Calculated properties

Task: estimate the DFT-HSE06 result for Cr7Mg16N24S in Pm.
Answer: density 3.34 g/cm³ and energy above competing phases 116 meV/atom

Task: estimate the DFT-r2SCAN result for Pt4Ni7 in P-1.
Answer: density 14.30 g/cm³, energy above competing phases 31 meV/atom, cohesive energy 5.10 eV/atom and states at Fermi level 0.93 per eV per atom

Task: estimate the r2SCAN+rVV10 result for Cu2BaTe2 in Pnma.
Answer: density 6.78 g/cm³, energy above competing phases 18 meV/atom and cohesive energy 3.95 eV/atom

Q: What does DFT-r2SCAN give for Ni4SiP in Pnma?
A: The density is 7.44 g/cm³, the energy above competing phases is 27 meV/atom, the cohesive energy is 4.93 eV/atom and the states at Fermi level is 0.34 per eV per atom.

Q: What does r2SCAN+rVV10 give for Cd4Te3Se in Pmm2?
A: The density is 5.74 g/cm³, the energy above competing phases is 8 meV/atom and the cohesive energy is 2.50 eV/atom.

Task: estimate the DFT-r2SCAN result for SnMg2GeP4 in I-4.
Answer: density 3.21 g/cm³, energy above competing phases 7 meV/atom and cohesive energy 3.42 eV/atom

Q: What does DFT-r2SCAN give for Pd12Ni12Si24C in Pm (no spin)?
A: The density is 6.80 g/cm³, the cohesive energy is 5.00 eV/atom and the states at Fermi level is 0.278 per eV per atom.

When CeSi2 (I41/amd) is measured, the density is 5.31 g/cm³ (tetragonal, 298 K).
Task: estimate the DFT-r2SCAN result for CeSi2 in I41/amd.
Answer: density 5.34 g/cm³, energy above competing phases -15 meV/atom, cohesive energy 5.11 eV/atom and states at Fermi level 0.71 per eV per atom